DFT results

## Mn2FeNi (P4mm)
r²SCAN results
nearest neighbours (Fe–Ni): 2.46 Å
nearest neighbours (Mn–Ni): 2.55 Å
nearest neighbours (Mn–Fe): 2.60 Å

## ordered Hf₀.₅Zr₀.₅Al (P4/mmm)
r²SCAN results
nearest neighbours (Hf–Al): 2.98 Å
nearest neighbours (Zr–Al): 2.98 Å